| compound | space group | functional | remark | result |
|---|---|---|---|---|
| Ba2MgH6 | P-3m1 | r2SCAN shifted to the HSE06 gap | - | onset of direct absorption at 1 per μm 4.04 eV; calculated onset above band gap 0.16 eV; onset of direct absorption at 10 per μm 4.52 eV; direct absorption at 589 nm 0.00 per μm; efficiency of an ideal solar cell 0.5 μm thick by direct absorption 0.0 % |
| AgCd2GaO4 (silver cadmium gallium oxide) | I-42m | HSE | - | calculated least direct gap 1.26 eV; calculated band gap with spin-orbit coupling 1.06 eV; calculated least direct gap with spin-orbit coupling 1.23 eV |
| AgCoRuF6 (silver cobalt ruthenium fluoride) | P-31c | r2SCAN+U | - | electron density of states mass 11 m_e; effective density of conduction states at 300 K 8.8e+20 per cm³; distance to the next conduction band of its spin 1.33 eV; hole mass 22 m_e; hole density of states mass 20 m_e; effective density of valence states at 300 K 2.2e+21 per cm³ |
| Ti4SiAsN2 | P-6m2 | r²SCAN | - | electrons per atom (filled shells, Ti 3d) 2.8; band centre from the Fermi level (filled shells, Ti 3d) -2.89 eV; electrons per atom (filled shells, Si 3p) 2.9; band centre from the Fermi level (filled shells, Si 3p) -3.44 eV; electrons per atom (filled shells, As 4s) 1.6; band centre from the Fermi level (filled shells, As 4s) -11.84 eV |
| ordered Mn2In0.5Ga0.5C | P-6m2 | r²SCAN | - | permittivity at 633 nm (ε1) 6.2; permittivity at 633 nm (ε2) 25 |
| Ca2GaGe (calcium gallium germanide) | Amm2 | r²SCAN | - | mean Bader charge (Ca) 1.36 e; mean Bader charge (Ga) -1.11 e; mean Bader charge (Ge) -1.60 e |
| intermetallic La3Co2Ga4 | C2/m | r²SCAN | - | electrons per atom (filled shells, La 5d) 2.2; band centre from the Fermi level (filled shells, La 5d) -2.18 eV; electrons per atom (filled shells, La 4f) 0.2; band centre from the Fermi level (filled shells, La 4f) -1.33 eV; electrons per atom (filled shells, Co 3d) 7.8; band centre from the Fermi level (filled shells, Co 3d) -2.07 eV |
| K4LaY3Te8 (potassium lanthanum yttrium telluride) | R-3m | r2SCAN+rVV10 | - | nearest neighbours (Y–Te) 3.11 Å; nearest neighbours (La–Te) 3.20 Å; nearest neighbours (K–Te) 3.43 Å |
| G-phase Nb6Fe16Si7 | - | r²SCAN | - | bulk modulus 181 GPa |
| La4PNTe2 | P2/m | r2SCAN+rVV10 | - | shear modulus 40.3 GPa; Young's modulus 103 GPa; Poisson ratio 0.27; density 6.38 g/cm³; hydrostatic bulk modulus 75.3 GPa; universal anisotropy index 0.91 |
| intermetallic ScHfCu6 | Pmm2 | r²SCAN | - | mean Bader basin volume (Sc) 10.2 Å³; mean Bader basin volume (Hf) 13.3 Å³; mean Bader basin volume (Cu) 14.6 Å³ |
| LiTiCoH6 | F-43m | r²SCAN | - | volume 6.7 Å³/atom |
| intermetallic Nb3Rh | Fm-3m | r²SCAN | - | electrons per atom (filled shells, Nb 4d) 4.2; band centre from the Fermi level (filled shells, Nb 4d) -2.39 eV; electrons per atom (filled shells, Rh 4d) 8.1; band centre from the Fermi level (filled shells, Rh 4d) -3.58 eV |
| CaHf3Zr2N6 (calcium hafnium zirconium nitride) | C2/m | r²SCAN | - | colour CIELAB (L*) 87; colour CIELAB (a*) -9; colour CIELAB (b*) 47; colour CIELAB (C*) 48 |
| LaCoP2 (lanthanum cobalt phosphide) | P4/nmm | r²SCAN | - | states at the Fermi level per eV per atom of its element (La 5d) 0.36; states at the Fermi level per eV per atom of its element (La 4f) 0.072; states at the Fermi level per eV per atom of its element (Co 3d) 0.63; states at the Fermi level per eV per atom of its element (P 3p) 0.19 |
| NiS2 | Pnnm | r²SCAN | - | hole mass (along c) 0.31 m_e; hole mass (along a) 0.50 m_e; hole mass (along b) 8.5 m_e |
| ordered Rb1.5Na0.5CoBr4 | P-3m1 | HSE | - | calculated band gap 4.12 eV |
| AgPd2F5 (silver palladium fluoride) | C2/m | r²SCAN | elastically unstable | elastic constant (C44) 2.1 GPa; elastic constant (C55) 10.9 GPa; elastic constant (C66) 13.9 GPa; elastic constant (C15) 5.8 GPa; elastic constant (C25) -4.4 GPa; elastic constant (C35) -5.2 GPa |
| CsNaCoI4 | P21/m | r2SCAN+U+rVV10 | - | sizes of spin moments (with spin-orbit coupling, Co) 2.57 μB |
| PtC2N2H8Cl2 | P-1 | r2SCAN + SOC | - | valence spin splitting 0.00 meV; valence spin splitting coefficient α 0.00 eV Å; conduction spin splitting 0.00 meV; conduction spin splitting coefficient α 0.00 eV Å |
| LaAg2PuO2Te2 | P4mm | r²SCAN | - | volume 21.8 Å³/atom |
| Zr3BiTe | P21/m | r2SCAN+rVV10 | - | mean Bader basin volume (Zr) 18.7 Å³; mean Bader basin volume (Bi) 32.3 Å³; mean Bader basin volume (Te) 34.5 Å³ |
| Cs2BaPbSb2 (cesium barium lead antimonide) | Pmc2_1 | HSE | - | calculated band gap 0.68 eV |
| Ca2Cu3Ga4Si | P-4m2 | r²SCAN | - | permittivity at 633 nm (ε1) -1.6; permittivity at 633 nm (ε2) 16 |
| NiGa2Se4 (nickel gallium selenide) | P-3m1 | r2SCAN+rVV10 | - | net magnetic moment 0.00 μB/atom |
| KSc5Se8 (potassium scandium selenide) | C2/m | r2SCAN+rVV10 | - | electrons per atom (filled shells, K 3p) 6.0; band centre from the valence band top (filled shells, K 3p) -14.02 eV; electrons per atom (filled shells, Sc 3d) 1.6; electrons per atom (filled shells, Se 4p) 4.8; band centre from the valence band top (filled shells, Se 4p) -2.20 eV |
| SrMgTe2 (strontium magnesium telluride) | Pnma | r2SCAN+rVV10 | - | field gradient Vzz (Sr) 2.75 ×10²¹ V/m²; field gradient's asymmetry (Sr) 0.04; quadrupole coupling size (Sr) 20.2 MHz; highest NQR line (Sr) 3.37 MHz; field gradient Vzz (Mg) 0.84 ×10²¹ V/m²; field gradient's asymmetry (Mg) 0.93 |
| ordered Cs0.5K0.5InCl2 | P2/m | r2SCAN+rVV10 | - | mean Bader basin volume (Cs) 37.2 Å³; mean Bader basin volume (K) 22.6 Å³; mean Bader basin volume (In) 32.3 Å³; mean Bader basin volume (Cl) 36.5 Å³ |
| intermetallic SrAg2In2 | C2/m | r²SCAN | - | states at the Fermi level 0.36 per eV per atom |
| intermetallic NiCu7Zn4 | P-1 | r²SCAN | - | formation energy -0.07 eV/atom |
| Ni4RhCu3 | P2/c | r²SCAN | - | states at the Fermi level per eV per atom of its element (Ni 3d) 1.09; states at the Fermi level per eV per atom of its element (Rh 4d) 0.96; states at the Fermi level per eV per atom of its element (Cu 3d) 0.21 |
| Cs3Ce3ThTe8 (cesium cerium thorium telluride) | R-3m | r2SCAN+rVV10 | - | quadrupole coupling size (Th) 373 MHz; highest NQR line (Th) 112 MHz |